Simulation summary

At the RPBE level, diffusion of nitrogen along the Σ3 (111)[1-10] symmetrical tilt grain boundary in body-centered cubic molybdenum (remark: the same calculation in r2SCAN missed its lab check) shows an activation energy including any defect formation (along [1-10]) of 1.79 eV, an activation energy including any defect formation (along [11-2]) of 1.81 eV, an activation energy in the easiest direction minus the bulk's of 1.10 eV and an activation energy in the easiest direction minus the bulk's, plus the segregation energy of -1.14 eV.

According to DFT-PBEsol, Ir diffusion along the Σ5 (210)[001] symmetric tilt grain boundary in fcc Rh (remark: the same calculation in r2SCAN missed its lab check) has an activation energy including any defect formation (along [001]) of 2.38 eV and an activation energy including any defect formation (along [1-20]) of 2.70 eV.

According to DFT-PBEsol, P diffusing along the Σ7 (321) grain boundary with symmetric tilt about [-111] in face-centred cubic Ir (remark: the same calculation in r2SCAN missed its lab check) has an activation energy including any defect formation (along [-111]) of 1.94 eV, an activation energy including any defect formation (along [1-45]) of 2.62 eV, an activation energy in the easiest direction minus the bulk's of -0.65 eV and an activation energy in the easiest direction minus the bulk's, plus the segregation energy of -2.59 eV.

At the RPBE level, boundary diffusion of Co in hcp Ru along the (10-12)[1-210] symmetric tilt boundary (remark: the same calculation in r2SCAN missed its lab check) shows an activation energy including any defect formation (along [1-210]) of 3.64 eV and an activation energy including any defect formation (along [10-1-1]) of 3.87 eV.